First-principles data

crystal & space group & system & theory & remark & result \\
\hline
AgCuSnTe3 & Cc & - & r2SCAN with spin-orbit coupling & - & r²SCAN bandgap E$_g$ with SOC 0.00 eV \\
Na$_2$Zn$_3$F$_8$ & C2/m & - & r2SCAN & - & modulus of elasticity in shear 20 GPa; elastic modulus (E) 54 GPa \\
BiNiO(AsO$_4$) & P-1 & - & r2SCAN+U & without LO-TO splitting & ω$_{max}$(Γ) 841 1/cm \\
FeZn & P4/mmm & (100) surface & r2SCAN & - & electron work function 4.2 eV \\
YTaN$_2$ & Pnma & (010) surface & r2SCAN & - & electron work function 3.5 eV \\
MnZr$_4$(PO$_4$)$_6$ & R-3 & - & r2SCAN with the gap of HSE06, with independent particles & - & k$_{film}$(248 nm) 0.00; thin-film refractive index (n) at λ = 248 nm 1.81 \\
HfNbPt$_6$ & P6$_3$/mmc & - & r2SCAN & - & average volume per atom 16 Å³ per atom \\
C15 YPt$_2$ & - & - & r2SCAN & - & compression modulus 179 GPa \\